Simulation summary

According to MACE-MPA-0 (machine-learned potential), InGaN2 (space group R3m) (remark: without LO-TO splitting) has a highest zone-center phonon frequency of 636 cm-1.

According to GGA-PBE, MgZn2O3 (space group Cmc21) has a volume of 12 Å³/atom.

According to GGA-PBEsol, Ca2TiZrO6 (space group P4/mmm) (at 4 GPa) has a mean electron effective mass of 0.56 m_e.

At the GGA-PBE level, GeSi2O6 (space group C2) (+2% axial strain in the [100] direction) shows a calculated band gap of 4.5 eV.

At the GGA-PBEsol level, a sheet of germanium monotelluride (GeTe) shows a mean distance to the nearest neighbour of 2.700 Å, a height between the outermost atoms of 3.042 Å, a lattice constant a of 4.174 Å, a lattice constant b of 4.238 Å and a mean distance from the Te site to its 3 nearest neighbours of 2.811 Å.

According to PBE+D3(BJ), GaNbSe4 (space group P2/m) (-0.8% biaxial strain parallel to (100)) has a volume of 22 Å³/atom.

At the GGA-PBE level, Fe2Ni3Ga3Ge2 (space group Cmcm) shows a largest spin moment on one atom of 1.230 μB.

At the MACE-MPA-0 (machine-learned potential) level, MnFePtCo5 (space group Pmmm) (-1% axial strain in the [010] direction) shows a volume of 12 Å³/atom.